Calculated properties

Formula; Symmetry; System; Theory; Result
(110) pyrite-type GeN2 surface; Pa-3, cubic; 9.9 Å thick; HSE; work function φ 4.96 eV
RhAu2Zn3; P4/mmm, tetragonal; -; PET-OMat-S (machine-learned potential); "elastic constant C44 45.72 GPa; νH 0.374; polycrystalline P-wave velocity 3.667 km s⁻¹; S-wave velocity of the polycrystalline material 1.646 km s⁻¹; Debye temperature from elastic constants 222.2 K"